Simulation summary

At the RPBE//r²SCAN+rVV10 level, the reaction O-Fe(iPr-amd)* + H2O → O-Fe(OH)* + HiPr-amd (co-reactant's ligand exchange; following O-H* + Fe(iPr-amd)2 → O-Fe(iPr-amd)* + HiPr-amd; the grafted Fe is bonded to one O and one OH of the surface; iPr-amd = N,N'-diisopropylacetamidinato) on alpha-cristobalite SiO2 (101) surface, single silanol coverage 4.9 /nm² (1.63 nm² surface cell) (remark: r2SCAN+rVV10 missed its lab check on barriers; a higher saddle may lie on the way; a lower path may exist) shows an activation barrier (from the adsorbed state) of 0.56 eV, a transition-state energy (relative to the separated reactants) of 0.15 eV, a reverse barrier (from the adsorbed products) of 0.90 eV and an overall barrier (largest rise from any state to a later one, desorption included) of 0.56 eV.

According to HSE06-D3(BJ)//r²SCAN+rVV10, the etch step (*Ge)2(*GeH)GeF + HF(g) + NH3(g) → (*Ge)2GeF2 + *GeH2 + NH3(g) (HF breaking the Ge-Ge dimer bond, with NH3 as the proton's relay) on H-Ge(100) surface (2×1, 1 H on each dimer atom) (1.28 nm² surface cell) (remark: r2SCAN+rVV10 missed its lab check on barriers) has an activation barrier (from the adsorbed state) of 0.90 eV and an overall barrier (largest rise from any state to a later one, desorption included) of 0.90 eV.